{"formula": "4H-SiC(000-1), otherwise H-terminated", "case": "reaction SiHCl3(g) → SiCl3* + H* (dissociative adsorption) at two neighbouring top atoms (bare C and bare C), periodic surface cell, 0.98 nm²", "xc": "transition-state theory on RPBE//r²SCAN+rVV10", "remark": "r2SCAN+rVV10 missed its lab check on barriers; a barrierless path may exist; a spin crossing wasn't calculated; its electronic state is in doubt", "log10 of the rate of crossing the barrier in s⁻¹ (from the gas at 1 Torr, per free site, 1100 °C)": 1.5, "log10 of the rate of crossing the barrier in s⁻¹ (from the gas at 1 Torr, per free site, 1350 °C)": 1.7, "log10 of the rate of crossing the barrier in s⁻¹ (from the gas at 1 Torr, per free site, 1600 °C)": 1.9}
{"formula": "hydroxylated α-quartz SiO2(0001) with 9.7 geminal silanols per nm²", "case": "etch step (*O)2Si(OH)2 + SF4(g) → (*O)2SiF(OH) + SF3(OH)(g) (SF4 replacing OH), 1.44 nm^2 surface supercell", "xc": "transition-state theory on RPBE//r²SCAN+rVV10", "remark": "r2SCAN+rVV10 missed its lab check on barriers", "log10 of the rate of crossing the barrier in s⁻¹ (from the gas at 1 Torr, per free site, 25 °C)": -23.9, "log10 of the rate of crossing the barrier in s⁻¹ (from the gas at 1 Torr, per free site, 250 °C)": -13.5, "log10 of the rate of crossing the barrier in s⁻¹ (from the gas at 1 Torr, per free site, 600 °C)": -7.9}
{"formula": "hydrogen-terminated Si(001)-2×1 surface with SB steps in the rebonded configuration", "case": "reaction Si2H6(g) + H* → SiH3* + SiH4(g) (exchange with a surface group; the molecule's Si atom gives one of its own H atoms to the leaving group, and takes the surface's) at a surface Si atom that is rebonded to a step, periodic surface cell, 4.73 nm²", "xc": "transition-state theory on rev-vdW-DF2//r²SCAN+rVV10", "remark": "not checked against measurements", "log10 of the rate of crossing the barrier in s⁻¹ (from the gas at 1 Torr, per free site, 400 °C)": -7.9, "log10 of the rate of crossing the barrier in s⁻¹ (from the gas at 1 Torr, per free site, 600 °C)": -5.4, "log10 of the rate of crossing the barrier in s⁻¹ (from the gas at 1 Torr, per free site, 800 °C)": -3.8, "log10 of the rate of crossing the barrier in s⁻¹ (from the gas at 1 Torr, per free site, 1000 °C)": -2.7, "log10 of the rate constant of crossing the barrier in s⁻¹ (from the adsorbed state, 400 °C)": 0.0, "log10 of the rate constant of crossing the barrier in s⁻¹ (from the adsorbed state, 600 °C)": 2.9}
{"formula": "β-Si3N4(0001) passivated by 6.0 NH2 and 6.0 NH per nm²", "case": "etch step (*N)Si(OH)3 + H2O(g) → *NH + Si(OH)4(g) (H2O breaking the last Si-N back bond; once the site has reacted with 2 H2O), 1.50 nm^2 surface supercell", "xc": "transition-state theory on r²SCAN+rVV10", "remark": "this method missed its lab check on barriers", "log10 of the rate of crossing the barrier in s⁻¹ (from the gas at 1 Torr, per free site, 25 °C)": -16.9, "log10 of the rate of crossing the barrier in s⁻¹ (from the gas at 1 Torr, per free site, 250 °C)": -8.9, "log10 of the rate of crossing the barrier in s⁻¹ (from the gas at 1 Torr, per free site, 600 °C)": -4.5, "log10 of the rate constant of crossing the barrier in s⁻¹ (from the adsorbed state, 25 °C)": -15.3, "log10 of the rate constant of crossing the barrier in s⁻¹ (from the adsorbed state, 250 °C)": -3.5, "log10 of the rate constant of crossing the barrier in s⁻¹ (from the adsorbed state, 600 °C)": 2.8}
{"formula": "β-ZrF4(-111)", "case": "ligand transfer F* + SiCl4 → Cl* + SiFCl3, which hands Cl to a top Zr atom (originally bonded to 6 F), 1.80 nm² cell", "xc": "transition-state theory on HSE06-D3(BJ)//r²SCAN+rVV10", "remark": "r2SCAN+rVV10 missed its lab check on barriers", "log10 of the rate of crossing the barrier in s⁻¹ (from the gas at 1 Torr, per free site, 150 °C)": -5.8, "log10 of the rate of crossing the barrier in s⁻¹ (from the gas at 1 Torr, per free site, 250 °C)": -4.6, "log10 of the rate of crossing the barrier in s⁻¹ (from the gas at 1 Torr, per free site, 350 °C)": -3.8, "log10 of the rate constant of crossing the barrier in s⁻¹ (from the adsorbed state, 150 °C)": -1.1, "log10 of the rate constant of crossing the barrier in s⁻¹ (from the adsorbed state, 250 °C)": 1.3, "log10 of the rate constant of crossing the barrier in s⁻¹ (from the adsorbed state, 350 °C)": 2.8}
{"formula": "clean GaN(10-10), with one Sc atom in the nearest like top site that isn't bonded to the site", "case": "reaction NH3(g) → NH2* + H* (dissociative adsorption; NH2 goes to the Ga atom and H to the N atom) at two bonded surface atoms (bare Ga and bare N), 1.32 nm² cell", "xc": "transition-state theory on ωB97M-V//r²SCAN+rVV10", "remark": "r2SCAN+rVV10 missed its lab check on barriers", "log10 of the rate of crossing the barrier in s⁻¹ (from the gas at 1 Torr, per free site, 1100 °C)": 4.8}
{"formula": "α-AlF3(01-12) decorated with a single added AlF3 unit", "case": "ligand transfer F* + HBr → Br* + HF, which hands Br to the added Al atom (originally bonded to 5 F), 1.92 nm^2 surface supercell", "xc": "transition-state theory on rev-vdW-DF2//r²SCAN+rVV10", "remark": "r2SCAN+rVV10 missed its lab check on barriers; the barrier may be largely the molecule's release from another site", "log10 of the rate of crossing the barrier in s⁻¹ (from the gas at 1 Torr, per free site, 150 °C)": -5.0, "log10 of the rate of crossing the barrier in s⁻¹ (from the gas at 1 Torr, per free site, 250 °C)": -3.6, "log10 of the rate of crossing the barrier in s⁻¹ (from the gas at 1 Torr, per free site, 350 °C)": -2.6, "log10 of the rate constant of crossing the barrier in s⁻¹ (from the adsorbed state, 150 °C)": -3.6, "log10 of the rate constant of crossing the barrier in s⁻¹ (from the adsorbed state, 250 °C)": -0.3, "log10 of the rate constant of crossing the barrier in s⁻¹ (from the adsorbed state, 350 °C)": 1.9}
{"formula": "clean Si0.75Ge0.25(001)-(2×1), coherently strained to the Si lattice constant (−1.0%)", "case": "reaction SiH3CH3(g) → SiH2CH3* + H* (dissociative adsorption) at the two atoms of one dimer (bare Si and bare Si), periodic surface cell, 2.36 nm²", "xc": "transition-state theory on rev-vdW-DF2//r²SCAN+rVV10", "remark": "r2SCAN+rVV10 missed its lab check on barriers; one random arrangement of the alloy", "log10 of the rate of crossing the barrier in s⁻¹ (from the gas at 1 Torr, per free site, 400 °C)": 2.3, "log10 of the rate of crossing the barrier in s⁻¹ (from the gas at 1 Torr, per free site, 600 °C)": 2.2, "log10 of the rate of crossing the barrier in s⁻¹ (from the gas at 1 Torr, per free site, 800 °C)": 2.3, "log10 of the rate of crossing the barrier in s⁻¹ (from the gas at 1 Torr, per free site, 1000 °C)": 2.3, "log10 of the rate constant of crossing the barrier in s⁻¹ (from the adsorbed state, 400 °C)": 9.1, "log10 of the rate constant of crossing the barrier in s⁻¹ (from the adsorbed state, 600 °C)": 9.9}
{"formula": "otherwise H-terminated Ge(110)", "case": "reaction SiH3CH3(g) → SiH2CH3* + H* (dissociative adsorption) at two bonded surface atoms (bare Ge and bare Ge), periodic surface cell, 1.36 nm²", "xc": "transition-state theory on rev-vdW-DF2//r²SCAN+rVV10", "remark": "r2SCAN+rVV10 missed its lab check on barriers", "log10 of the rate of crossing the barrier in s⁻¹ (from the gas at 1 Torr, per free site, 300 °C)": -3.1, "log10 of the rate of crossing the barrier in s⁻¹ (from the gas at 1 Torr, per free site, 400 °C)": -2.4, "log10 of the rate of crossing the barrier in s⁻¹ (from the gas at 1 Torr, per free site, 500 °C)": -1.8, "log10 of the rate constant of crossing the barrier in s⁻¹ (from the adsorbed state, 300 °C)": 4.7, "log10 of the rate constant of crossing the barrier in s⁻¹ (from the adsorbed state, 400 °C)": 5.8, "log10 of the rate constant of crossing the barrier in s⁻¹ (from the adsorbed state, 500 °C)": 6.6}
{"formula": "adsorbate-free Si(001)-(2×1)", "case": "reaction SiH2Cl2(g) → SiHCl2* + H* (dissociative adsorption) at the two atoms of one dimer (bare Ge and bare Ge), periodic surface cell, 2.36 nm²", "xc": "transition-state theory on HSE06-D3(BJ)//r²SCAN+rVV10", "remark": "r2SCAN+rVV10 missed its lab check on barriers", "log10 of the rate of crossing the barrier in s⁻¹ (from the gas at 1 Torr, per free site, 400 °C)": 0.8, "log10 of the rate of crossing the barrier in s⁻¹ (from the gas at 1 Torr, per free site, 600 °C)": 0.9, "log10 of the rate of crossing the barrier in s⁻¹ (from the gas at 1 Torr, per free site, 800 °C)": 1.1, "log10 of the rate of crossing the barrier in s⁻¹ (from the gas at 1 Torr, per free site, 1000 °C)": 1.2, "log10 of the rate constant of crossing the barrier in s⁻¹ (from the adsorbed state, 400 °C)": 7.8, "log10 of the rate constant of crossing the barrier in s⁻¹ (from the adsorbed state, 600 °C)": 8.7}
{"formula": "bare TiN(100)", "case": "etch step *NH + HBr(g) → Br (on 1 Ti) + *NH-H (HBr splitting its H-Br bond; once the site has reacted with 1 HBr), 1.16 nm² cell", "xc": "transition-state theory on RPBE//r²SCAN+rVV10", "remark": "not checked against measurements", "log10 of the rate of crossing the barrier in s⁻¹ (from the gas at 1 Torr, per free site, 250 °C)": -1.2, "log10 of the rate of crossing the barrier in s⁻¹ (from the gas at 1 Torr, per free site, 600 °C)": 0.5, "log10 of the rate constant of crossing the barrier in s⁻¹ (from the adsorbed state, 25 °C)": 3.2, "log10 of the rate constant of crossing the barrier in s⁻¹ (from the adsorbed state, 250 °C)": 7.4}
{"formula": "surface-fluorinated monoclinic HfO2(-111) (F coverage: 18.3 atoms/nm²)", "case": "ligand transfer F* + BCl3 → Cl* + BFCl2, which hands Cl to a top Hf atom (originally bonded to 5 F and 3 O; already with 2 Cl in place of as many F; already 2.8 Å from its original site), 1.31 nm^2 surface supercell", "xc": "transition-state theory on HSE06-D3(BJ)//r²SCAN+rVV10", "remark": "r2SCAN+rVV10 missed its lab check on barriers; a higher saddle may lie on the way; other bonds change too; the products lie above the transition state; the saddle covers only a later part of the step; the starting surface has a lower form; the surface is metastable, as it has a lower form", "log10 of the rate of crossing the barrier in s⁻¹ (from the gas at 1 Torr, per free site, 350 °C)": 4.3, "log10 of the rate constant of crossing the barrier in s⁻¹ (from the adsorbed state, 150 °C)": 10.7, "log10 of the rate constant of crossing the barrier in s⁻¹ (from the adsorbed state, 250 °C)": 11.2, "log10 of the rate constant of crossing the barrier in s⁻¹ (from the adsorbed state, 350 °C)": 11.5}
{"formula": "clean (010) surface of orthorhombic NiSi (Pnma setting with b < a and b < c)", "case": "etch step CF4(g) → CF3 (on 1 Ni) + F (on 1 Si) (CF4 breaking its C-F bond), 1.13 nm^2 surface supercell", "xc": "transition-state theory on rev-vdW-DF2//r²SCAN+rVV10", "remark": "not checked against measurements; the surface is metastable, as it has a lower form", "log10 of the rate of crossing the barrier in s⁻¹ (from the gas at 1 Torr, per free site, 25 °C)": -13.7, "log10 of the rate of crossing the barrier in s⁻¹ (from the gas at 1 Torr, per free site, 250 °C)": -6.5, "log10 of the rate of crossing the barrier in s⁻¹ (from the gas at 1 Torr, per free site, 600 °C)": -2.4, "log10 of the rate constant of crossing the barrier in s⁻¹ (from the adsorbed state, 25 °C)": -5.5}
{"formula": "hydroxylated (0001) surface of α-Al2O3 with a bridging OH density of 15.3 nm⁻²", "case": "reaction O-AlEt2* + H2O → O-AlEt(OH)* + C2H6 (co-reactant's ligand exchange; following O-H* + AlEt3 → O-AlEt2* + C2H6; the grafted Al is bonded to one O and one OH of the surface), periodic surface cell, 1.37 nm²", "xc": "transition-state theory on ωB97M-V//r²SCAN+rVV10", "remark": "r2SCAN+rVV10 missed its lab check on barriers", "log10 of the rate of crossing the barrier in s⁻¹ (from the gas at 1 Torr, per free site, 100 °C)": 0.8, "log10 of the rate of crossing the barrier in s⁻¹ (from the gas at 1 Torr, per free site, 200 °C)": 1.1, "log10 of the rate of crossing the barrier in s⁻¹ (from the gas at 1 Torr, per free site, 300 °C)": 1.3, "log10 of the rate of crossing the barrier in s⁻¹ (from the gas at 1 Torr, per free site, 400 °C)": 1.4, "log10 of the rate constant of crossing the barrier in s⁻¹ (from the adsorbed state, 100 °C)": 3.3, "log10 of the rate constant of crossing the barrier in s⁻¹ (from the adsorbed state, 200 °C)": 5.2}
{"formula": "Cl-terminated Si(001)-(2×1) with a subsurface P neighbour (one atom, just below the reaction site)", "case": "reaction H(g) + Cl* → HCl(g) (abstraction by a radical) at a surface Si atom, periodic surface cell, 2.36 nm²", "xc": "transition-state theory on RPBE//r²SCAN+rVV10", "remark": "r2SCAN+rVV10 missed its lab check on barriers", "log10 of the rate of crossing the barrier in s⁻¹ (from the gas at 1 Torr, per free site, 400 °C)": 4.2, "log10 of the rate of crossing the barrier in s⁻¹ (from the gas at 1 Torr, per free site, 600 °C)": 4.7, "log10 of the rate of crossing the barrier in s⁻¹ (from the gas at 1 Torr, per free site, 800 °C)": 5.0, "log10 of the rate of crossing the barrier in s⁻¹ (from the gas at 1 Torr, per free site, 1000 °C)": 5.2}
{"formula": "clean InP(110) surface", "case": "reaction CBr4(g) → CBr3* + Br* (dissociative adsorption; CBr3 goes to the P atom and Br to the In atom) at two top atoms that surface each other across a trough (bare In and bare P), periodic surface cell, 1.47 nm²", "xc": "transition-state theory on rev-vdW-DF2//r²SCAN+rVV10", "remark": "r2SCAN+rVV10 missed its lab check on barriers; its electronic state is in doubt", "log10 of the rate of crossing the barrier in s⁻¹ (from the gas at 1 Torr, per free site, 400 °C)": 1.4, "log10 of the rate of crossing the barrier in s⁻¹ (from the gas at 1 Torr, per free site, 550 °C)": 1.6, "log10 of the rate of crossing the barrier in s⁻¹ (from the gas at 1 Torr, per free site, 700 °C)": 1.8, "log10 of the rate constant of crossing the barrier in s⁻¹ (from the adsorbed state, 400 °C)": 8.4, "log10 of the rate constant of crossing the barrier in s⁻¹ (from the adsorbed state, 550 °C)": 9.4, "log10 of the rate constant of crossing the barrier in s⁻¹ (from the adsorbed state, 700 °C)": 10.1}